With HSE03, we obtain for Al8As3PSb4 [R3m] (remark: doubtful: it includes the strain energy of another functional's geometry) an enthalpy of mixing ΔH_mix from the R3m end members Al2AsSb and Al2PSb of 1.065 meV per atom.

Calculations on Al4AsPSb2 [Pm] with rSCAN (remark: doubtful: it includes the strain energy of another functional's geometry) yield an enthalpy of mixing ΔH_mix from the R3m end members Al2AsSb and Al2PSb of 1.426 meV per atom.